Computed values

compound; symmetry; case; functional; ΔEf [eV]
SnGe5Si2; Pm; neutral Si-on-Sn antisite defect, 32-atom cell, from the pure elements; PBEsol; -0.32